Computed values

With r2SCAN+D3(BJ), we obtain for the neutral Hf self-interstitial in ordered HfS₁.₅Se₀.₅ [Pm] (relative to the pure elements, supercell of 24 atoms) a defect formation energy of -0.89 eV.
With LDA+U, we obtain for a sheet of CrOCl [Pmmn] (2 layers) an ionization energy of 6.63 eV.
With GGA-PBEsol, we obtain for Zn at the Ni position (site 1 of 5) in Ni₇Pt₄Fe₅ [Pmmm] (x_Zn = 14.3%) a density of states within about 0.4 eV of the Fermi level of 0.893 states/eV per atom, a spin polarisation near the Fermi level of -49.77 %, a net spin moment of the cell of 19.39 μB and a largest spin moment on one atom of 2.989 μB.
Calculations on IrRuLa₄ [Cmmm] with r2SCAN+SOC (remark: doubtful: it includes the strain energy of another functional's geometry) yield an energy of formation of -0.47 eV/atom.
With DFT-LDA, we obtain for Heusler AlRh₂Mn a net moment of 1.01 μB/atom.
With rVV10, we obtain for W2VReS8 [Imm2] a volume of 18.2 Å³/atom.
With vdW-DF-C09, we obtain for the (100) surface of Ir3Cu4Al3 [P2/m] (22.5 Å film) (remark: doubtful: the cells may differ in a second way, such as a distortion that only some of them made, so their differences needn't come from the stated change) a density of states within about 0.2 eV of the Fermi level of 0.450 states/eV per atom.
With DFT-LDA, we obtain for a (010) slab of Al₂Mn [Fddd] (film thickness 3.9 Å) a density of states within about 0.2 eV of the Fermi level of 1.034 states/eV per atom, a spin polarisation near the Fermi level of -48.61 % and a largest spin moment on one atom of 2.525 μB.
Calculations on Ge substituting for Al in PdAl [P213] (1 in 16) with SevenNet-0 (machine-learned potential) yield a substitution energy of 0.92 eV.
Calculations on Cs2Cu2SSe [Amm2] with HSE yield a calculated band gap of 2.76 eV.
Calculations on a neutral O-site vacancy (site 2 of 3) in OsSr₃O₆ [P-1] (relative to the pure elements, supercell of 30 atoms) with r²SCAN yield a defect formation energy of 2.82 eV.
With r²SCAN, we obtain for Hf₄CN [Cmmm] a calculated band gap of 0.00 eV.
With HSE, we obtain for Lu substituting for Sr (8-fold site) in SrHfO3 [Cmcm] (1 in 8) a calculated widest gap near the Fermi level of 5.562 eV and a calculated gap between filled and empty levels of 0.000 eV. Experimentally, undoped SrHfO3 (cubic perovskite, Pm-3m) has a band gap of 6.1 eV.
With SevenNet-0 (machine-learned potential), we obtain for Ba2Ca2P2O [I4/mmm] a shear modulus (Hill average) of 21.29 GPa, a Young's modulus (Hill average) of 55.93 GPa, an elastic constant C11 of 91.56 GPa, an elastic constant C12 of 42.25 GPa, an elastic constant C13 of 30.49 GPa and an elastic constant C33 of 68.43 GPa.
With GGA-PBEsol, we obtain for RhSrO₆At [P312] an energy of formation of -1.30 eV/atom.
Calculations on a (0001) slab of Co₉MoTa₂ [P-3m1] (film thickness 12.4 Å) with MACE-MPA-0 (machine-learned potential) yield a surface energy of 2.55 J/m2.